Calculated properties

Crystal & System & Functional & Remark & IIR per cell (E ⊥ surface) [km/mol] \\
\hline
hydroxylated monoclinic HfO2(-111), with 2.3 terminal OH and 2.3 bridging OH per nm² & band of the twist of CH2 bonded to C and Si (mixed with the rock of CH3 bonded to C; the lower in wavenumber of 2 such; one mode per cell) at the reacting site after the step O-H* + Si(nPr)Cl3 → O-Si(nPr)Cl2* + HCl, 1.3 nm² cell & rev-vdW-DF2 & not checked against measurements; the product may have lower forms & 0.1 \\